Computed values

* wz-GaN, (0001) growth plane, +1% biaxial strain: r2SCAN (remark: not checked against measurements) electromechanical coupling kt² 1.9 %
* wurtzite AlN with Fe on 16.7% of the cation sites, stress-free, one quasi-random Al40Fe8N48 cell: r2SCAN+rVV10 (remark: this method missed its lab check; an electronic state is unsure) electromechanical coupling kt² 5.5 %
* zinc- and titanium-codoped wurtzite GaN, with 16.7% and 16.7% of cation sites occupied, respectively, (0001)-oriented film at 0% biaxial strain, single Ga32Zn8Ti8N48 special quasirandom structure: PBEsol (remark: not checked against measurements) electromechanical coupling kt² 2.4 %
* wurtzite GaN with 8.33% Fe on the cation sublattice, zero pressure, one Ga44Fe4N48 SQS: HSE06 (remark: not checked against measurements) electromechanical coupling kt² 1.6 %
* calcium- and hafnium-codoped wurtzite Al0.75Sc0.25N, with 2.08% and 2.08% of cation sites occupied, respectively, zero pressure, one Al34Sc12HfCaN48 SQS: r2SCAN (remark: the same calculation in r2SCAN+rVV10 missed its lab check) electromechanical coupling kt² 14.9 %
* wurtzite GaN with B on 25% of the cation sites, stress-free, one quasi-random Ga36B12N48 cell: r2SCAN (remark: not checked against measurements) electromechanical coupling kt² 0.0 %
* magnesium- and tantalum-codoped wurtzite AlN, with 33.3% and 16.7% of cation sites occupied, respectively, zero pressure, one Al24Mg16Ta8N48 SQS: HSE06 (remark: the same calculation in r2SCAN+rVV10 missed its lab check; functionals disagree widely) electromechanical coupling kt² 35.5 %
* wurtzite ZnO with 50% Mg on the cation sublattice, (0001)-oriented film at 0% biaxial strain, single Zn24Mg24O48 special quasirandom structure: LDA (remark: not checked against measurements) electromechanical coupling kt² 15.5 %
* wurtzite AlN with 8.33% Sb on the cation sublattice, zero pressure, one Al44Sb4N48 SQS: r2SCAN (remark: the same calculation in r2SCAN+rVV10 missed its lab check) electromechanical coupling kt² 1.4 %
* wurtzite GaN with Mg on 25% of the cation sites and W on 8.33% of the cation sites, stress-free, one quasi-random Ga32Mg12W4N48 cell: PBEsol (remark: not checked against measurements) electromechanical coupling kt² 3.2 %
* calcium- and titanium-codoped wurtzite AlN, with 8.33% and 8.33% of cation sites occupied, respectively, (0001)-oriented film at +1% biaxial strain, single Al40Ca4Ti4N48 special quasirandom structure: LDA (remark: the same calculation in r2SCAN+rVV10 missed its lab check) electromechanical coupling kt² 14.1 %
* In-doped wurtzite AlN with In on 25% of cation sites, confined to alternate (0001) planes, variable-cell relaxation to zero stress, Al36In12N48 supercell: r2SCAN (remark: the same calculation in r2SCAN+rVV10 missed its lab check) electromechanical coupling kt² 4.0 %
* wurtzite Al0.75Sc0.25N with 8.33% B on the cation sublattice, (0001)-oriented film at -1% biaxial strain, single Al32Sc12B4N48 special quasirandom structure: PBEsol (remark: the same calculation in r2SCAN+rVV10 missed its lab check) electromechanical coupling kt² 13.8 %
* magnesium- and vanadium-codoped wurtzite AlN, with 8.33% and 4.17% of cation sites occupied, respectively, zero pressure, one Al42Mg4V2N48 SQS: LDA (remark: the same calculation in r2SCAN+rVV10 missed its lab check) electromechanical coupling kt² 8.8 %
* wurtzite Al0.75Sc0.25N with As on 2.08% of the anion sites, stress-free, one quasi-random Al36Sc12N47As cell: LDA (remark: the same calculation in r2SCAN+rVV10 missed its lab check) electromechanical coupling kt² 17.2 %
* lithium- and phosphorus-codoped wurtzite GaN, with 4.17% and 4.17% of cation sites occupied, respectively, zero pressure, one Ga44Li2P2N48 SQS: r2SCAN (remark: not checked against measurements) electromechanical coupling kt² 1.3 %
* wurtzite AlN co-doped with Mg on 4.17% of cation sites and O on 4.17% of anion sites, zero pressure, one Al46Mg2N46O2 SQS: LDA (remark: the same calculation in r2SCAN+rVV10 missed its lab check) electromechanical coupling kt² 8.7 %
* wurtzite AlN with 8.33% Y on the cation sublattice, zero pressure, one Al44Y4N48 SQS: HSE06 (remark: the same calculation in r2SCAN+rVV10 missed its lab check) electromechanical coupling kt² 9.3 %
* wurtzite AlN with 16.7% Gd on the cation sublattice, (0001)-oriented film at 0% biaxial strain, single Al40Gd8N48 special quasirandom structure: r2SCAN (remark: the same calculation in r2SCAN+rVV10 missed its lab check) electromechanical coupling kt² 7.2 %
* zinc- and germanium-codoped wurtzite AlN, with 12.5% and 12.5% of cation sites occupied, respectively, zero pressure, one Al36Zn6Ge6N48 SQS: LDA (remark: the same calculation in r2SCAN+rVV10 missed its lab check) electromechanical coupling kt² 5.1 %
* wurtzite GaN with Ca on 8.33% of the cation sites and Si on 8.33% of the cation sites, stress-free, one quasi-random Ga40Ca4Si4N48 cell: r2SCAN (remark: not checked against measurements) electromechanical coupling kt² 1.6 %
* zinc- and molybdenum-codoped wurtzite GaN, with 12.5% and 4.17% of cation sites occupied, respectively, zero pressure, one Ga40Zn6Mo2N48 SQS: HSE06 (remark: not checked against measurements) electromechanical coupling kt² 1.2 %
* wurtzite AlN with Zn on 33.3% of the cation sites and Ta on 16.7% of the cation sites, stress-free, one quasi-random Al24Zn16Ta8N48 cell: HSE06 (remark: the same calculation in r2SCAN+rVV10 missed its lab check; linear only in small strains) electromechanical coupling kt² 16.8 %
* Ge-substituted wurtzite AlN (cation-site fraction 18.8%) with compensating cation vacancies (cation-site fraction 6.25%), zero pressure, one Al36Ge9N48 SQS: r2SCAN (remark: the same calculation in r2SCAN+rVV10 missed its lab check) electromechanical coupling kt² 6.1 %